Computed values

O vacancy near the amorphous Al₂O₃/amorphous In₃GaZn₂O₈ interface, site in the amorphous Al₂O₃ film, 1.2 Å off interface 1, CN = 3 (Al)
functional: hybrid DFT (HSE06)
remark: one site in one model; one charge is only metastable; not converged with the cell's size; a lower structure may be missing; this method missed its lab check; includes rebonding
vertical level above valence band of amorphous In3GaZn2O8 (charge +1 to +2): 1.15 eV
relaxation energy after the vertical transition (charge +1 to +2): 4.33 eV
mass-weighted displacement ΔQ between the charge states (+2/+1): 20.7 amu^½ Å

O vacancy near the amorphous HfO₂/amorphous In₃GaZn₂O₈ interface, d = 0.5 Å from interface 1 into a-In₃GaZn₂O₈, first shell 1 Ga / 1 Hf / 1 Zn
functional: hybrid DFT (HSE06)
remark: one site in one model; one charge is only metastable; the glass itself may hold the carrier; a lower structure may be missing; this method missed its lab check; includes rebonding
vertical level above valence band of amorphous In3GaZn2O8 (charge +1 to +2): -0.08 eV
relaxation energy after the vertical transition (charge +1 to +2): 2.48 eV
mass-weighted displacement ΔQ between the charge states (+2/+1): 15.0 amu^½ Å